[r2SCAN] amorphous InGaZnO4 of low density (5.53 g/cm³), Ga atom (bonded to 4 O; 3.78 Å from the defect) at an O vacancy holding two H (charge +2; as one H on metal and a hydroxyl; the missing O was bonded to 2 In and 1 Zn; nearest metals In at 2.1 Å, In at 2.1 Å, Zn at 2.6 Å, Zn at 3.6 Å and Zn at 3.6 Å) (remark: not checked against measurements; a learned potential made the glass; without the cell's charged background, about 0.2 eV higher per unit of positive charge; with the core hole its sign may differ): ΔEB(Ga 1s, initial state) with respect to the pristine-film Ga average = -0.31 eV, initial-state Ga 1s core-level shift (CLS) from the same atom's binding energy in the pristine structure = 0.01 eV